DFT results

With LAK on r2SCAN geometries, we obtain for an O atom (bonded to 1 In, 1 Ga and 1 Zn at 1.84 to 2.13 Å) (the higher in coupling of 2 such) in amorphous InGaZnO4 (cooled at 270 K/ps) (defect-free, quenched sample 5) (remark: such values missed their lab check; a learned potential made the glass) a quadrupole coupling C_Q of ¹⁷O of 5.18 MHz. Calculations on an O atom (neighbours Ga at 1.79 Å (which has 4 O), Zn at 1.87 Å (5 O), In at 2.12 Å (4 O); 3.97 Å from the defect) at an O vacancy holding one H (charge -1; as H on metal; the missing O was bonded to 1 In and 3 Ga; nearest metals Ga at 1.8 Å, Ga at 2.2 Å, In at 2.2 Å, Ga at 2.4 Å and Ga at 3.0 Å) in amorphous phase of In-Ga-Zn-O with 1:3:2 cation stoichiometry with r2SCAN (remark: such values missed their lab check; a learned potential made the glass; metals trap two of the electrons, and in HSE06 such forms are almost never as stable as charge +1; includes a lasting rearrangement of the glass) yield a quadrupole coupling C_Q of ¹⁷O of 4.25 MHz and a field-gradient asymmetry η of 0.28.